Co2PtNi2 (R3m) by EAM (force field) (remark: without LO-TO splitting) => highest phonon wavenumber at q = 0 (without LO–TO splitting) 301 cm^-1